Computed values

L-Mg2NF, at 20 GPa by DFT-PBEsol (remark: without LO-TO splitting) -> highest Γ-point phonon frequency 695 cm^-1
Ti4GaN2S (P-6m2, no. 187) by r2SCAN+rVV10 -> formation energy per atom -1.6 eV per atom
GaAl2P3 (Imm2, no. 44), +1% biaxial strain in the (001) plane by RS-DDH -> calculated smallest direct gap 2.596 eV
La2YF3At6 (Cm) by BEEF-vdW -> hole eff. mass (directional harmonic avg.) 0.575 mₑ, E_mix (ref. LaFAt2 and YFAt2, both R3m) 3.946 meV/atom
Na5PS (P4/mmm) by PET-OMat-S (machine-learned potential) -> G_VRH 25.88 GPa, modulus of elasticity (Hill average) 58.80 GPa, elastic stiffness constant C11 57.76 GPa, elastic stiffness constant C12 10.29 GPa, elastic stiffness constant C13 12.12 GPa, elastic stiffness constant C33 57.70 GPa
LiBrF2 (P63/mmc, no. 194) by PET-MAD-S 1.6 (machine-learned potential) -> formation energy per atom -1.8 eV per atom
MoWIrNi (Fmmm, no. 69) by r2SCAN+rVV10 -> cell volume per atom 14 Å³/atom
Be3CdTe4 (P-43m) by DFT-r2SCAN -> lowest q = 0 optical phonon frequency ν_opt (minus sign if imaginary) 65.95 cm^-1